{"compound": "KNaZn3O4", "space_group": "No. 8", "system": "neutral missing Zn atom (site 3 of 3), pure-element reservoirs, 27-atom supercell", "method": "SevenNet-0+D3(BJ) (machine-learned potential)", "E_form [eV]": 4.31}
{"compound": "Ca2SnS4", "space_group": "No. 40", "system": "neutral missing S atom (site 3 of 3), pure-element reservoirs, 28-atom supercell", "method": "HSE06", "E_form [eV]": 1.29}
{"compound": "Sn6GeSi3", "space_group": "No. 160", "system": "neutral missing Sn atom (site 1 of 6), pure-element reservoirs, 30-atom supercell", "method": "HSE06", "remark": "doubtful: it includes the strain energy of another functional's geometry", "E_form [eV]": 3.17}
{"compound": "K3Nb2BiO9", "space_group": "P-3m1", "system": "neutral K vacancy (site 2 of 2), 30-atom cell, from the pure elements", "method": "r2SCAN", "E_form [eV]": 5.04}
{"compound": "Pd5Cu4", "space_group": "No. 139", "system": "neutral Cu-on-Pd antisite (next to 6 Cu and 6 Pd), 27-atom cell, Cu-rich growth conditions", "method": "r2SCAN+D3(BJ)-ATM", "E_form [eV]": -0.23}
{"compound": "Ga6Al2P7Sb", "space_group": "No. 1", "system": "neutral missing P atom (site 5 of 7), pure-element reservoirs, 32-atom supercell", "method": "PBEsol", "remark": "doubtful", "E_form [eV]": 3.17}
{"compound": "RuSbP", "space_group": "No. 31", "system": "neutral missing Ru atom, pure-element reservoirs, 24-atom supercell", "method": "PET-MAD-S 1.6 (machine-learned potential)", "E_form [eV]": 3.15}
{"compound": "Rh14CuAl", "space_group": "No. 123", "system": "neutral Al-on-Rh antisite (site 3 of 5), pure-element reservoirs, 32-atom supercell", "method": "r2SCAN+SOC", "remark": "doubtful: it includes the strain energy of another functional's geometry", "E_form [eV]": -1.70}
{"compound": "Y2ScAs2", "space_group": "No. 127", "system": "neutral missing Sc atom, pure-element reservoirs, 30-atom supercell", "method": "PBEsol", "E_form [eV]": 2.03}
{"compound": "ZrPd12Bi3", "space_group": "P4/mmm", "system": "neutral Kr interstitial, 32-atom cell, from the pure elements", "method": "r2SCAN", "remark": "doubtful", "E_form [eV]": 6.03}
{"compound": "Ta3Nb2TiC6", "space_group": "No. 1", "system": "neutral native C interstitial, pure-element reservoirs, 24-atom supercell", "method": "r2SCAN+SOC", "remark": "doubtful: it includes the strain energy of another functional's geometry", "E_form [eV]": 5.26}
{"compound": "PtCuAl6", "space_group": "No. 123", "system": "neutral missing Cu atom, pure-element reservoirs, 32-atom supercell", "method": "SevenNet-0 (machine-learned potential)", "E_form [eV]": 0.37}
{"compound": "YSc3In2N6", "space_group": "No. 164", "system": "neutral missing N atom (next to 3 In and 3 Y), pure-element reservoirs, 36-atom supercell", "method": "HSE06", "remark": "doubtful: it includes the strain energy of another functional's geometry", "E_form [eV]": 2.99}
{"compound": "HfTaNb6", "space_group": "Amm2", "system": "neutral Nb vacancy (site 4 of 4), 32-atom cell, from the pure elements", "method": "HSE06", "remark": "doubtful: it includes the strain energy of another functional's geometry", "E_form [eV]": 2.60}
{"compound": "Ti4Pt3NiGe4", "space_group": "No. 160", "system": "neutral missing Ge atom (site 2 of 4), pure-element reservoirs, 36-atom supercell", "method": "vdW-DF2", "remark": "doubtful: it includes the strain energy of another functional's geometry", "E_form [eV]": 2.26}
{"compound": "Ca3Ni8In", "space_group": "No. 160", "system": "neutral missing Ni atom (site 3 of 4), pure-element reservoirs, 36-atom supercell", "method": "AM05", "remark": "doubtful: it includes the strain energy of another functional's geometry", "E_form [eV]": 1.44}
{"compound": "Ca2PdAu3In2", "space_group": "No. 156", "system": "neutral missing Ca atom (14-fold site), pure-element reservoirs, 32-atom supercell", "method": "r2SCAN+SOC", "remark": "doubtful: it includes the strain energy of another functional's geometry", "E_form [eV]": 3.15}
{"compound": "HfRh6Ga", "space_group": "No. 123", "system": "neutral missing Rh atom (site 1 of 2), pure-element reservoirs, 32-atom supercell", "method": "HSE06", "remark": "doubtful: it includes the strain energy of another functional's geometry", "E_form [eV]": 2.40}
{"compound": "HfTiSi2O8", "space_group": "No. 21", "system": "neutral missing Hf atom, pure-element reservoirs, 48-atom supercell", "method": "MACE-MPA-0+D3(BJ) (machine-learned potential)", "E_form [eV]": 14.87}
{"compound": "LaYGa2", "space_group": "No. 123", "system": "neutral Y-on-Ga antisite, pure-element reservoirs, 32-atom supercell", "method": "PBEsol", "E_form [eV]": 1.80}
{"compound": "perovskite CsCaH3", "space_group": "Pm-3m", "system": "neutral Li interstitial, 40-atom cell, from the pure elements", "method": "PET-OMat-S+D3(BJ) (machine-learned potential)", "E_form [eV]": 0.30}
{"compound": "BaAg10Zn2", "space_group": "No. 2", "system": "neutral interstitial H, pure-element reservoirs, 26-atom supercell", "method": "rev-vdW-DF2", "remark": "doubtful: it includes the strain energy of another functional's geometry", "E_form [eV]": 0.25}
{"compound": "Ga6Te4SeS", "system": "neutral missing Te atom (site 4 of 4) in a sheet, pure-element reservoirs, 60-atom supercell", "method": "HSE06", "E_form [eV]": 2.36}
{"compound": "PdAl3", "space_group": "Pnma", "system": "neutral Pd vacancy, 32-atom cell, Pd-rich", "method": "optB88-vdW", "remark": "doubtful: it includes the strain energy of another functional's geometry", "E_form [eV]": 2.13}
{"compound": "Cu6TaVTe8", "space_group": "No. 115", "system": "neutral Te-on-Cu antisite (site 1 of 3), pure-element reservoirs, 32-atom supercell", "method": "HSE06", "remark": "doubtful: it includes the strain energy of another functional's geometry", "E_form [eV]": 3.13}
{"compound": "MgCdZnO3", "space_group": "P-4m2", "system": "neutral Zn vacancy, 48-atom cell, from the pure elements", "method": "vdW-DF-C09", "remark": "doubtful: it includes the strain energy of another functional's geometry", "E_form [eV]": 6.50}
{"compound": "ZrRhAs", "space_group": "No. 216", "system": "neutral native Rh interstitial, pure-element reservoirs, 24-atom supercell", "method": "HSE06", "remark": "doubtful: it includes the strain energy of another functional's geometry", "E_form [eV]": 1.74}
{"compound": "In8Te4Se3S", "space_group": "No. 6", "system": "neutral missing In atom (site 6 of 8), pure-element reservoirs, 32-atom supercell", "method": "MACE-MPA-0+D3(BJ) (machine-learned potential)", "E_form [eV]": 2.26}
{"compound": "Hf4TaNb3N8", "space_group": "No. 6", "system": "neutral missing Hf atom (site 2 of 4), pure-element reservoirs, 32-atom supercell", "method": "WC", "remark": "doubtful: it includes the strain energy of another functional's geometry", "E_form [eV]": 3.99}
{"compound": "CsCuBr3", "space_group": "No. 20", "system": "neutral missing Cs atom (18-fold site), pure-element reservoirs, 40-atom supercell", "method": "HSE06", "remark": "doubtful: it includes the strain energy of another functional's geometry", "E_form [eV]": 4.76}
{"compound": "FeCoNi4S8", "space_group": "No. 119", "system": "neutral missing S atom (next to 1 Co and 3 Ni), pure-element reservoirs, 28-atom supercell", "method": "LDA", "remark": "doubtful: it includes the strain energy of another functional's geometry", "E_form [eV]": 2.73}
{"compound": "CuSbS2", "space_group": "P-1", "system": "neutral S vacancy (3-fold site), 32-atom cell, from the pure elements", "method": "r2SCAN+D3(BJ)-ATM", "E_form [eV]": 2.17}